Calculated properties

According to r²SCAN, trigonal SrCdBiH (P-3m1) has an ε_elec from r2SCAN of 13.50.